When Ti3MnRh4 in #123 is calculated with GGA-PBEsol (remark: not the ground state), the a-axis lattice constant is 4.146 Å and the unit cell dimension c is 6.597 Å.

We ran GGA-PBEsol on the S_Te defect in CuSbTe in #198 (substituted fraction x = 1/8) and found that its substitution energy E_sub is -0.12 eV.

We ran r2SCAN meta-GGA on a sheet of Mo2SeTe3 in P2/m (2 layers) and found that its calculated band gap Eg is 1.14 eV.

We ran r2SCAN meta-GGA on the Al_Zn defect in Pd9CuZn2 in #123 (substituted fraction x = 1/8) and found that its near-Fermi-level density of states (DOS, window half-width ≈ 0.4 eV) is 0.799 states/eV per atom.

When the Pb5Sn2S7(010) surface in #2 (13.0 Å thick film) is calculated with rev-vdW-DF2, the calculated Eg^dir is 0.860 eV.

When Tl2CrF6 in #164 is calculated with GGA-PBEsol, the B0 is 29 GPa.

When the MnFe2Ni(11-20) surface in #156 (3.7 Å thick film) is calculated with r2SCAN meta-GGA (remark: doubtful: the cells may differ in a second way, such as a distortion that only some of them made, so their differences needn't come from the stated change), the mean NN distance is 2.391 Å, the film thickness measured between the outermost atomic centers is 2.933 Å and the minimum nearest-neighbour distance is 2.279 Å.

When the C_i^{0} defect in ordered Sc7Hf0.5Ti0.5 in #38 (32 atoms per supercell, pure elements as reference) is calculated with WC (remark: doubtful: it includes the strain energy of another functional's geometry), the ΔEf is -1.49 eV.

When the Ca_Mg defect in Mg2AuAg in #225 (substituted fraction x = 1/16) is calculated with r2SCAN meta-GGA, the a-axis lattice constant is 6.611 Å, the average distance from the dopant site to its 8 nearest neighbors is 2.973 Å and the change in average atomic volume is 2.359 %.

We ran GGA-PBEsol on the Mo_Ge defect in α-quartz germania in #152 (substituted fraction x = 1/9) (remark: doubtful: differences from other cells or methods may come from unequal k-meshes, smearings or other settings) and found that its maximum atom-resolved spin moment is 0.992 μ_B.

When the Ge_Si defect in Sc2Rh5B2Si in #127 (substituted fraction x = 1/4) is calculated with AM05, the near-Fermi-level density of states (DOS, window half-width ≈ 0.4 eV) is 0.274 states/eV per atom.

When the Mo_Se defect in trigonal selenium in #152 (1.85% Mo doping) is calculated with HSE06 hybrid DFT, the calculated largest energy gap near the Fermi level is 0.942 eV, the calculated electronic gap between occupied and empty levels is 0.942 eV, the total magnetic moment per cell is 2 μ_B and the maximum atom-resolved spin moment is 1.637 μ_B. Experiment gives undoped Se (P3121) a band gap of 1.79 eV.

When the Va_Zr^{0} defect (site 1 of 2) in Hf4Zr3N8 in #12 (30 atoms per supercell, pure elements as reference) is calculated with HSE06 hybrid DFT (remark: doubtful: it includes the strain energy of another functional's geometry), the ΔEf is 4.30 eV.

We ran r²SCAN+D3(BJ) on the Te_Pt^{0} defect (site 3 of 4) in TiPt4Se8Te2 in #156 (45-atom host supercell) and found that its electron spin polarization in an energy window around EF is 12.83 %, its total magnetic moment per cell is 0.485 μ_B and its maximum atom-resolved spin moment is 0.187 μ_B.

When Sr3IrN3 in #176 is calculated with GGA-PBEsol, the near-Fermi-level density of states (DOS, window half-width ≈ 0.4 eV) is 0.618 states/eV per atom.

When In2NbVO8 in I-4 is calculated with r2SCAN meta-GGA, the density ρ is 6.153 g/cc, the mean NN distance is 1.879 Å, the a-axis lattice constant is 5.003 Å, the unit cell dimension c is 10.81 Å, the avg. distance from V to its 4 NNs is 1.734 Å and the avg. distance from Nb to its 4 NNs is 1.888 Å.

When the Sc_Ti defect in TiBi4 in #15 (substituted fraction x = 1/6) is calculated with HISS, the near-Fermi-level density of states (DOS, window half-width ≈ 0.4 eV) is 0.494 states/eV per atom.

When SrIn4Ga3 in P4/mmm is calculated with HSE06 hybrid DFT, the near-Fermi-level density of states (DOS, window half-width ≈ 0.4 eV) is 0.297 states/eV per atom.

When the Va_As^{0} defect in YbZn2As2 in #164 (30-atom host supercell) is calculated with MS1 (remark: doubtful), the near-Fermi-level density of states (DOS, window half-width ≈ 0.4 eV) is 0.157 states/eV per atom.

We ran HSE06 hybrid DFT on the ordered Cd0.8Hg0.2O(001) surface in #87 (7.1 Å thick film) (remark: doubtful) and found that its calculated band gap Eg is 0.57 eV.

We ran MACE-MPA-0 (machine-learned potential) on the Se_S defect (4-fold site) in BaCo2S3 in #63 (substituted fraction x = 1/12) and found that its substitution energy E_sub is 0.47 eV.

When the N_i^{0} defect in Sr2TiTaO6 in #225 (30-atom host supercell) is calculated with BEEF-vdW, the near-Fermi-level density of states (DOS, window half-width ≈ 0.4 eV) is 0.326 states/eV per atom.

When the Va_As^{0} defect in Ti2NAs in #194 (32 atoms per supercell, pure elements as reference) is calculated with GGA-PBEsol, the ΔEf is 2.52 eV.

When Zr4O4TeS3 in #8 is calculated with rev-vdW-DF2, the atomic volume is 17.1 Å3/atom.